DFT results

Ru (P63/mmc), O trapped at a vacancy, O next to 3 Ru, including the vacancy's formation, O taken from H2O with release of H2 by r2SCAN+rVV10 on rescaled r2SCAN geometries (remark: not checked against measurements) => energy of solution ΔE_sol (ZPE not included) 3.91 eV, energy of dissolution (r2SCAN ZPVE included) 3.69 eV
SiCO glass without hydrogen (carbon content 9 at.%, represented by Si42C10O64), one CO molecule, at one cell's lowest site, centred 3.19 Å from the nearest atom of the undisturbed glass, closest contact C to O 3.03 Å by r2SCAN on r2SCAN+rVV10 geometries (remark: not checked against measurements; the glass is a bond-switching model; for the intact gas, which may also react with the glass) => solution energy E_sol (gas-phase reference, negative = bound) -0.14 eV
H-free amorphous silicon oxycarbide (9% C) with one extra Mo atom, charge +3, Fermi level at mid-gap, mean over cells' lowest sites by r2SCAN+rVV10 on r2SCAN geometries (remark: not checked against measurements; the glass is a bond-switching model) => solution energy relative to bulk Mo 7.67 eV, solution energy relative to a free molybdenum atom 1.68 eV
an extra K atom in amorphous SiBCN with 8% H, charge +1, Fermi level at mid-gap, mean over cells' lowest sites by r2SCAN+rVV10 on r2SCAN geometries (remark: not checked against measurements; the glass is a bond-switching model; the guest binds to a flaw of the glass in some cells; the glass settled further in some cells) => solution energy relative to bulk K -1.89 eV, solution energy relative to a free potassium atom -2.81 eV
hexagonal TaN (P-6m2), one C atom captured by the Ta monovacancy, C next to 1 N, host N displaced off the lattice sites, including the vacancy's formation, C taken from CH4 with release of H2, removed Ta referred to the pure element by r2SCAN meta-GGA (remark: not checked against measurements) => energy of solution ΔE_sol (ZPE not included) 8.02 eV, zero-point-corrected energy of solution ΔE_sol 7.49 eV
one Sb interstitial in carbon-doped oxide (SiCOH) with one in four bridges being CH2, charge -1, Fermi level at mid-gap, mean over cells' lowest sites by r2SCAN meta-GGA (remark: not checked against measurements; the glass is a bond-switching model) => solution energy relative to bulk Sb 3.31 eV, solution energy relative to a free antimony atom 0.76 eV
cubic AlCo (Pm-3m), one F atom captured by the Co monovacancy, F next to 1 Co and 4 Al, including the vacancy's formation, F taken from HF with release of H2, removed Co referred to the pure element by PBEsol on rescaled r2SCAN geometries (remark: not checked against measurements; run without spin, though r2SCAN would give the crystal moments) => energy of solution ΔE_sol (ZPE not included) 2.49 eV, energy of dissolution (r2SCAN ZPVE included) 2.41 eV
organosilicate glass (SiCOH) with CH3/Si = 1 (Si22C22O33H66 model), one H2O molecule, at one cell's lowest site, centred 2.29 Å from the nearest atom of the undisturbed glass, closest contact H to O 2.09 Å by PBE0-D3(BJ) on r2SCAN+rVV10 geometries (remark: not checked against measurements; the glass is a bond-switching model) => solution energy E_sol (gas-phase reference, negative = bound) -0.41 eV
interstitial Cu atom in porous organosilicate glass (SiCOH) with two methyls per three Si atoms, charge +2, Fermi level at mid-gap, mean over cells' lowest sites by r2SCAN meta-GGA (remark: not checked against measurements; the glass is a bond-switching model) => solution energy relative to bulk Cu 5.78 eV, solution energy relative to a free copper atom 1.88 eV
porous methylated silica glass (SiCOH) containing two CH3 groups per three Si (modeled by Si27C18O45H54), one Xe atom, at one cell's lowest site, centred 2.95 Å from the nearest atom of the undisturbed glass, closest contact Xe to H 3.23 Å by rev-vdW-DF2 on r2SCAN+rVV10 geometries (remark: not checked against measurements; the glass is a bond-switching model) => solution energy E_sol (gas-phase reference, negative = bound) -0.31 eV
densified SiO2 glass, one CH4 molecule, at one cell's lowest site, centred 2.68 Å from the nearest atom of the undisturbed glass, closest contact H to O 2.35 Å by rev-vdW-DF2 on r2SCAN+rVV10 geometries (remark: not checked against measurements; the glass is a bond-switching model) => solution energy E_sol (gas-phase reference, negative = bound) 0.21 eV
WN (Pm-3m), H trapped at a vacancy of N, H next to 4 W, including the vacancy's formation, H taken from H2 gas, removed N referred to the pure element by r2SCAN+rVV10 on rescaled r2SCAN geometries (remark: not checked against measurements) => energy of solution ΔE_sol (ZPE not included) 2.21 eV, energy of dissolution (r2SCAN ZPVE included) 2.24 eV
cubic Al2Pt (Fm-3m), N_i, most stable site, N next to 4 Al and 1 Pt, N taken from N2 gas by r2SCAN+rVV10 on rescaled r2SCAN geometries (remark: not checked against measurements; a lower, broken-up form of the interstitial isn't counted) => energy of solution ΔE_sol (ZPE not included) 1.11 eV, energy of dissolution (r2SCAN ZPVE included) 1.11 eV
interstitial Tl in amorphous InGaZnO4, charge +1, Fermi level at mid-gap, mean over cells' lowest sites by r2SCAN+rVV10 on r2SCAN geometries (remark: not checked against measurements; a learned potential made the glass; charge or spin leaves the guest in some cells) => solution energy relative to bulk Tl -1.15 eV, solution energy relative to a free thallium atom -3.50 eV
one additional Ca atom in an amorphous SiOₓ network with x = 1.5, charge +1, Fermi level at mid-gap, mean over cells' lowest sites by r2SCAN meta-GGA (remark: not checked against measurements; the glass is a bond-switching model; the glass settled further in some cells) => solution energy relative to bulk Ca -0.44 eV, solution energy relative to a free calcium atom -2.54 eV
tetragonal Al2Cu (I4/mcm), Mn_Cu, rich limits set by the pure elements or spontaneous vacancies, ignoring other compounds by optB86b-vdW on r2SCAN geometries (remark: not checked against measurements) => solution energy of Mn under Cu-rich conditions, relative to bulk Mn 0.33 eV, solution energy of Mn under Al-rich conditions, relative to bulk Mn -0.15 eV